Q: What does LC-ωPBE-D3(BJ)/SMD//B3LYP-D4 give for the aqueous oxidation of the Si-Si bond of Si(OH)3-Si(SiH3)(GeH3)2 (a cluster model of SiGe) by peracetic acid (3 further explicit waters, etchant at 1 mol/L, multistep oxidation) (remark: this method missed its lab check; in ωB97M-V/SMD it lies below a neighboring minimum, so is no barrier from that side)?
A: The Gibbs free energy of the second transition state (H transfer) relative to the separated reactants at 25 °C is 60.2 kJ mol⁻¹.

Task: estimate the ωB97M-V/SMD//B3LYP-D4 result for the aqueous cleavage of the Y-O bond of Y(OH)F(H2O)-OY(OH)2(H2O) (a cluster model of Y2O3) by HF2⁻ (3 further explicit waters, etchant at 1 mol/L, a path on which the metal first binds the new group) (remark: this method missed its lab check; includes the metal's uptake of water; the metal may hold too few waters; forms with a further bridge, which can be much lower, were left out).
Answer: ΔG‡(TS2) with respect to the separated reactants for Y–F bond formation at 25 °C -105.3 kJ mol⁻¹, relative free energy of the bond-intact second intermediate bearing a new non-aqua ligand on the metal (25 °C, sum of isolated reactants set to zero) -150.9 kJ mol⁻¹ and Gibbs energy of the third transition state relative to the separated reactants (Y-O forms and Y-O breaks, 25 °C) -102.3 kJ/mol

Task: estimate the r²SCAN-D4/SMD//B3LYP-D4 result for aqueous-phase Si–O bond scission by HF + H<sub>3</sub>O⁺ in the SiGe model cluster Si(GeH<sub>3</sub>)<sub>3</sub>-OH (3 further explicit waters, etchant at 1 mol/L, its parts already together, associative path) (remark: this method missed its lab check; no saddle was found, so a constrained structure stands in for it).
Answer: Gibbs free energy change ΔG on going from the separated reactants to the second TS (Si–O scission) at 25 °C 54.6 kJ mol⁻¹

Q: What does ωB97M-V/SMD//B3LYP-D4 give for the aqueous oxidation of the Ga-As bond of GaCl2(H2O)-AsH2 (a cluster model of GaAs) by Br2 (3 further explicit waters, etchant at 1 mol/L, multistep oxidation) (remark: this method missed its lab check; in ωB97M-V/SMD it lies below a neighboring minimum, so is no barrier from that side; includes the metal's uptake of water; the metal may hold too few waters)?
A: The Gibbs free energy change ΔG on going from the separated reactants to the second TS (Ga–As scission) at 25 °C is -163.2 kJ mol⁻¹.

Task: estimate the LC-ωPBE-D3(BJ)/SMD//B3LYP-D4 result for the Si-N bond-breaking reaction in wet etching of silicon nitride (modeled as a Si(NH<sub>2</sub>)<sub>3</sub>-NH<sub>2</sub> cluster) by aqueous HF<sub>2</sub>⁻ with NH<sub>4</sub>⁺ (3 further explicit waters, etchant at 1 mol/L, its parts already together, associative path) (remark: this method missed its lab check).
Answer: Gibbs free energy of the second transition state (H transfer) relative to the separated reactants at 25 °C -26.7 kJ mol⁻¹ and free energy of adduct intermediate IM3 with respect to the isolated reactants at 25 °C -37.4 kJ mol⁻¹

Q: What does LC-ωPBE-D3(BJ)/SMD//B3LYP-D4 give for GaN etching in water (cluster Ga(OH)<sub>2</sub>(H<sub>2</sub>O)-NHGa(OH)<sub>2</sub>(H<sub>2</sub>O), Ga-N bond broken by 2 HF) (3 further explicit waters, etchant at 1 mol/L, its parts already together, a path on which the metal first binds the new group) (remark: this method missed its lab check; includes the metal's uptake of water; the metal may hold too few waters; forms with a further bridge, which can be much lower, were left out)?
A: The ΔG‡(TS2) with respect to the separated reactants for Ga–F bond formation at 25 °C is -13.5 kJ mol⁻¹.

Task: estimate the ωB97M-V/C-PCM//B3LYP-D4 result for the H<sub>3</sub>PO<sub>4</sub>-assisted attack of water on SiF<sub>3</sub>-OHf(OH)<sub>3</sub> (a cluster representing hafnium silicate) that breaks the Si–O bond in aqueous solution (3 further explicit waters, etchant at 1 mol/L, associative path) (remark: this method missed its lab check; in ωB97M-V/SMD it lies below a neighboring minimum, so is no barrier from that side; includes the metal's uptake of water; the metal may hold too few waters; forms with a further bridge, which can be much lower, were left out).
Answer: Gibbs free energy of the second transition state (H transfer) relative to the separated reactants at 25 °C -51.8 kJ mol⁻¹ and free energy of the H-transfer transition state TS4 relative to the isolated reactants at 25 °C -42.7 kJ mol⁻¹

Q: What does ωB97M-V/SMD//B3LYP-D4 give for the aqueous-phase H<sub>2</sub>SO<sub>5</sub> oxidation of the SiH(SiH<sub>3</sub>)(OH)-SiH<sub>3</sub> cluster model of Si at its Si-Si bond (3 further explicit waters, etchant at 1 mol/L, its parts already together, multistep oxidation) (remark: this method missed its lab check; probably too high, as this functional overestimates saddles with a long O-O bond)?
A: The Gibbs energy of the second transition state relative to the separated reactants (2 Si-O bonds form, Si-Si breaks, O-O breaks and H transfer, 25 °C) is 92.0 kJ/mol.

Task: estimate the ωB97M-V/SMD//B3LYP-D4 result for the cleavage of the Si–Si bond in the Si cluster model SiH<sub>2</sub>(SiH<sub>3</sub>)-SiH<sub>3</sub> by aqueous F⁻ (2 further explicit waters, etchant at 1 mol/L, associative path) (remark: this method missed its lab check; no saddle was found, so a constrained structure stands in for it).
Answer: free energy of the second transition state (Si–Si bond breaking) with respect to the isolated reactants at 25 °C 80.7 kJ mol⁻¹

Q: What does ωB97M-V/C-PCM//B3LYP-D4 give for Si-N bond breaking by acid hydrolysis (H<sub>3</sub>O⁺ in water, Si3N4 cluster model Si(NH<sub>2</sub>)<sub>3</sub>-NH<sub>2</sub>) (6 further explicit waters, etchant at 1 mol/L, associative path) (remark: this method missed its lab check; in ωB97M-V/SMD it lies below a neighboring minimum, so is no barrier from that side)?
A: The Gibbs free energy of the second transition state (H transfer) relative to the separated reactants at 25 °C is -15.7 kJ mol⁻¹ and the G(TS3, 2 H transfers) − ΣG(isolated reactants) at 25 °C is -11.1 kJ mol⁻¹.

Task: estimate the r²SCAN-D4/SMD//B3LYP-D4 result for the aqueous cleavage of the Si-O bond of Si(C6H5)(OH)2-OSiH3 (a cluster model of a low-k film or a silane's monolayer) by HF2⁻ (3 further explicit waters, etchant at 1 mol/L, associative path) (remark: this method missed its lab check; in ωB97M-V/SMD it lies below a neighboring minimum, so is no barrier from that side).
Answer: Gibbs free energy of the second transition state (H transfer) relative to the separated reactants at 25 °C 27.3 kJ mol⁻¹

Q: What does r²SCAN-D4/SMD//B3LYP-D4 give for the aqueous cleavage of the Si-O bond of Si(OH)2-O in the ring Si(OH)2O(SiH2O) (a cluster model of strained SiO2) by two HF (3 further explicit waters, etchant at 1 mol/L, its parts already together, associative path) (remark: this method missed its lab check; in ωB97M-V/SMD it lies below a neighboring minimum, so is no barrier from that side)?
A: The G(TS2) − ΣG(isolated reactants) for Si–O bond breaking with 3 H transfers at 25 °C is -23.6 kJ mol⁻¹.